Computed values

With MACE-MPA-0 (machine-learned potential), we obtain for ScIn2GaO6 (space group P-6m2, hexagonal) a shear modulus (Hill average) of 63.38 GPa, a Young's modulus (Hill average) of 166.9 GPa, an elastic constant C11 of 240.2 GPa, an elastic constant C12 of 140.6 GPa, an elastic constant C13 of 95.58 GPa and an elastic constant C33 of 228.6 GPa.
Calculations on HfZrTi2Ge4Si4 (space group C222, orthorhombic) (uniaxial strain ∥ [010]: -0.75%) with DFT (PBEsol) yield a density of states within about 0.4 eV of the Fermi level of 0.345 states/eV per atom, an energy relative to the unstrained cell of 1.041 meV/atom and a uniaxial stress, positive in tension of -2.505 GPa.
With DFT (PBE), we obtain for NaMn7O7F (space group P3m1) (+0.8% uniaxial strain along [0001]) (remark: not the ground state) a volume of 14 Å³ per atom.
With LDA (VWN), we obtain for B1 thorium monocarbide a density of states within about 0.2 eV of the Fermi level of 0.503 states/eV per atom and a mean Fermi velocity of 4.070 10⁵ m/s.